Simulation summary

At the PBEsol on HSE06 geometries level, fluorine incorporated on the oxygen sublattice (FO) in rutile titanium dioxide [P4_2/mnm] (charge 0, spin 1/2, about Cs symmetry, nucleus: Ti with 5 O at 1.98 to 2.04 Å and 1 F at 2.08 Å, with the most spin) (remark: hardly checked against measurements for such a metal; much of the isotropic part may be the PAW potential's error; the orbital term is left out, and may be large) shows an isotropic ⁴⁷Ti hyperfine coupling a of 15.5 MHz.